Computed values

## Rb2K2P3 [Cmcm]
r2SCAN+rVV10 results
volume: 31.5 Å3/atom

## LuNpPO [Pmc21]
DFT-r2SCAN results
average QTAIM atomic volume of Lu: 16.7 Å^3
average QTAIM atomic volume of Np: 25.3 Å^3
average QTAIM atomic volume of P: 33.8 Å^3
average QTAIM atomic volume of O: 14.6 Å^3